Calculated properties

crystal  space group  system  functional  remark  result
additional iridium atom in the amorphous TiO2 matrix  -  +3 charge state, Fermi level at the middle of the gap, averaged over supercells using the most stable site in each  r2SCAN+rVV10 on r2SCAN geometries  not checked against measurements; a learned potential made the glass  solution energy referenced to bulk Ir 0.01 eV; dissolution energy with respect to a free Ir atom -7.56 eV
a-In2O3  -  O atom (bonded to 3 In at 2.08 to 2.23 Å), non-defective cell, melt-quench realization 7  r2SCAN with semicore states  such values missed their lab check; a learned potential made the glass  ¹⁷O quadrupole coupling C_Q (eQV_zz/h) -3.46 MHz
monoclinic HfO2  -  defect pair of tungsten replacing hafnium and a vacancy on the hafnium sublattice, charge -1, spin 1/2, about C1 symmetry, nucleus: Hf with 7 O at 2.05 to 2.26 Å, 3.63 Å from the atom with the most spin  HSE  this charge is never the stable one; the isotropic part lacks core polarization  hafnium-177 hyperfine interaction tensor eigenvalue closest to zero -1.44 MHz; ¹⁷⁷Hf A-tensor eigenvalue of intermediate magnitude -1.69 MHz; largest-magnitude principal value of the ¹⁷⁷Hf hyperfine tensor -1.75 MHz
cyclo[CH2CH2CH2CH2CH2]* on Al/Cu-terminated θ CuAl2 (101)  -  -  r2SCAN+rVV10//rev-vdW-DF2  the same calculation in rev-vdW-DF2 missed its lab check on binding energies  Gibbs free energy change on adsorption (harmonic) at 200 °C and 10 Pa 0.75 eV; Gibbs free energy change on adsorption (harmonic) at 300 °C and 10 Pa 0.97 eV; Gibbs free energy change on adsorption (harmonic) at 400 °C and 10 Pa 1.19 eV
hydroxyl-terminated α-Al2O3(0001) (15.3 μ-OH/nm²)  -  band of the bend of OH bonded to two Al (2 modes per cell) at the reacting site before the step O-H* + O-Hf(OH)3* → (O)2Hf(OH)2* + H2O (earlier: HfCl4 binds at O-H and loses Cl as HCl, then H2O replaces the grafted group's Cl with OH, releasing HCl (three times)), A_cell = 1.4 nm²  rev-vdW-DF2  not checked against measurements  per-cell infrared absorption intensity for light polarized normal to the surface 24 km/mol
amorphous InGaZnO_x (In/Ga/Zn molar ratio 4/1/1)  -  Ga atom (with a share of the trapped electrons; neighbours O at 1.85, 1.87 and 1.90 Å; nearest metal In at 2.79 Å; 1.66 Å from the defect) at an O vacancy with one H 3.7 Å away (charge -1; as H on metal; the missing O was bonded to 4 In; the metals nearest to the vacant site are Ga at 1.7 Å, In at 1.7 Å, In at 1.8 Å, In at 3.2 Å and Zn at 3.6 Å)  r²SCAN  such values missed their lab check; a learned potential made the glass; it may ionize in a larger cell; metals trap two of the electrons, and in HSE06 such forms are almost never as stable as charge +1; the sign means little, as η is near 1  ⁷¹Ga quadrupole coupling C_Q (eQV_zz/h) 9.7 MHz; EFG asymmetry parameter η 0.83
aqueous SiH2(OH)-SiH3 + H3O⁺ reaction (acid hydrolysis of the Si–Si bond in a cluster model of silicon)  -  1 M etchant, +3 explicit H2O, direct reaction, no adduct formed  r2SCAN-D4/SMD//B3LYP-D4  this method missed its lab check; the change with temperature is unreliable; probably too high, as the hydronium must stay beside the bond  base-10 logarithm of the per-bond Eyring rate in s⁻¹ at 80 °C and an etchant concentration of 1 mol L⁻¹ -10.7; base-10 logarithm of the per-bond Eyring rate in s⁻¹ at 160 °C and an etchant concentration of 1 mol L⁻¹ -8.2
O vacancy close to the GaN(0001)/Al2SiO5 interface  -  5.0 Å into amorphous Al2SiO5 from interface 1 (Ga face, (0001), of GaN against Al2SiO5), site bonded to 2 Al + 1 Si  HSE  one site in one model; a metastable level; this method missed its lab check; includes rebonding  vertical charge transition level above the GaN VBM (charge 0 → +1) -0.03 eV; relaxation energy after the vertical transition from charge 0 to +1 2.01 eV; mass-weighted displacement ΔQ between charge states +1 and 0 16.6 amu^½ Å
non-crystalline In-Zn oxide of metal composition In:Zn = 1:1  -  O atom (neighbours Zn at 2.04 Å (which has 3 O), In at 2.10 Å (6 O), In at 2.15 Å (5 O); 2.36 Å from the defect) at an O vacancy with one H 2.2 Å away (charge -1; as H on metal; the missing O was bonded to 2 In and 1 Zn; the metals nearest to the vacant site are Zn at 1.7 Å, In at 1.7 Å, In at 1.9 Å, Zn at 3.1 Å and Zn at 3.5 Å)  r²SCAN  not checked against measurements; a learned potential made the glass; it may ionize in a larger cell; metals trap two of the electrons, and in HSE06 such forms are almost never as stable as charge +1; without the cell's charged background, about 0.2 eV higher per unit of positive charge; with the core hole its sign may differ  O 1s binding energy shift without final-state effects, relative to the O average in the defect-free film -0.23 eV; initial-state O 1s core-level shift (CLS) from the same atom's binding energy in the pristine structure -0.25 eV
gallium arsenide GaAs  F-43m, No. 216  ordered alloy with Mn substituting for 1 of 8 Ga atoms, Ga7MnAs8 (F-43m), uncharged cell, pure shear stress on (111) along [11-2], other stresses zero  r²SCAN  -  strain perpendicular to the slip plane at a shear strain of 21% -0.3 %; strain perpendicular to the slip plane at a shear strain of 24.5% -0.4 %; strain perpendicular to the slip plane at a shear strain of 28% -0.6 %; strain perpendicular to the slip plane at a shear strain of 31.5% -0.8 %; strain perpendicular to the slip plane at a shear strain of 33.3% -0.9 %; strain perpendicular to the slip plane at a shear strain of 35% -1.0 %
rutile (TiO2)  -  osmium replacing titanium, charge 0, spin 1, about D2h symmetry, nucleus: O with 2 Ti at 1.90 to 1.97 Å and 1 Os at 2.01 Å, 2.01 Å from the atom with the most spin, mean of 4 alike  r2SCAN on HSE06 geometries  -  CQ(¹⁷O) -3.73 MHz; N↑ − N↓ in the atom's Voronoi cell 0.058 electrons
crystalline InGaZnO4 (R3m) containing 7.7×10²⁰ cm⁻³ of substitutional I on 1.56% of the O positions  -  Ga/Zn layer-ordered crystal, charge-neutral dopants repeated periodically, Ga_1Zn_3-coordinated site, cell at the pristine-host r2SCAN lattice, spin-orbit omitted  TASK on r2SCAN geometries  not checked against measurements  energy shift of the top of the valence band on doping, with the cores of the host atoms lined up -0.033 eV; retained spectral weight at the valence band maximum (VBM) 70 %; fraction of the valence band edge state on iodine 12 %; host-core-aligned shift of the conduction band minimum (CBM) with doping -0.045 eV; spectral weight PKm(k) of the conduction band edge state 97 %; I character at the bottom of the conduction band 0.7 %